Simulation summary

tetragonal Pb2AlNbO6 (P4/mmm), neutral Vac(O) (next to 2 Al), 30-atom cell / PBE / mean outward NN displacement Δr around the defect: 0.253 Å / maximum host-atom displacement: 0.258 Å
NaI (Fm-3m), neutral Na vacancy, 32-atom cell / PBEsol / mean outward NN displacement Δr around the defect: 0.058 Å / maximum host-atom displacement: 0.058 Å
orthorhombic ordered Ta0.25Nb0.75O2 (Cmmm), neutral Vac(Nb) (site 1 of 2), 24-atom cell / PBEsol / mean outward NN displacement Δr around the defect: 0.125 Å / maximum host-atom displacement: 0.341 Å
orthorhombic HfTa2Si6 (C222), neutral Vac(Si) (10-fold site), 36-atom cell / r2SCAN / mean outward NN displacement Δr around the defect: -0.014 Å / maximum host-atom displacement: 0.163 Å
trigonal In2GaSbAs2 (P3m1), neutral As(Sb), 24-atom cell / PBE / mean outward NN displacement Δr around the defect: -0.117 Å / maximum host-atom displacement: 0.139 Å
triclinic ordered Ge0.4Si0.6 (P-1), neutral Vac(Ge) (next to 1 Ge and 3 Si), 30-atom cell / PBEsol / mean outward NN displacement Δr around the defect: -0.375 Å / maximum host-atom displacement: 0.483 Å
trigonal ordered Sn0.25Si0.75C (P3m1), neutral Si(C) (site 3 of 4), under -1.5% of biaxial strain in the (0001) plane (on the ordered crystal's own axes), 32-atom cell / PBEsol / mean outward NN displacement Δr around the defect: 0.220 Å / maximum host-atom displacement: 0.289 Å
rhombohedral Fe2O3 (R-3c), neutral Vac(Fe), 40-atom cell / PBEsol / mean outward NN displacement Δr around the defect: 0.078 Å / maximum host-atom displacement: 0.159 Å
orthorhombic InAlPSb (Pmm2), neutral Vac(Al), 32-atom cell / r2SCAN / mean outward NN displacement Δr around the defect: -0.214 Å / maximum host-atom displacement: 0.474 Å
trigonal Sn2SiGe3 (P3m1), neutral Vac(Sn) (site 1 of 4), 36-atom cell / PBEsol / mean outward NN displacement Δr around the defect: -0.608 Å / maximum host-atom displacement: 0.612 Å
monoclinic GaAl6As7 (Cm), neutral Ga(Al) (site 2 of 6), 42-atom cell / PBE / mean outward NN displacement Δr around the defect: 0.009 Å / maximum host-atom displacement: 0.009 Å
trigonal PbGe11 (P3m1), neutral Vac(Ge) (site 3 of 11), 48-atom cell / r2SCAN / mean outward NN displacement Δr around the defect: -0.611 Å / maximum host-atom displacement: 2.361 Å
monoclinic Pt4S3Se3Te2 (Pm), neutral Vac(Se) (site 3 of 3), 24-atom cell / PBE+D3(BJ) / mean outward NN displacement Δr around the defect: 0.003 Å / maximum host-atom displacement: 0.117 Å
monoclinic Ba2SrTi3O9 (Pm), neutral Vac(Ba), 30-atom cell / PBEsol / mean outward NN displacement Δr around the defect: 0.043 Å / maximum host-atom displacement: 0.080 Å
TiTaSi4 (Amm2), neutral Si vacancy (site 4 of 4), 30-atom cell / PBEsol / mean outward NN displacement Δr around the defect: -0.039 Å / maximum host-atom displacement: 0.161 Å
monoclinic ordered Ge0.5Si4.5C2 (Cm), neutral Vac(C) (site 1 of 4), 42-atom cell / r2SCAN / mean outward NN displacement Δr around the defect: -0.173 Å / maximum host-atom displacement: 0.581 Å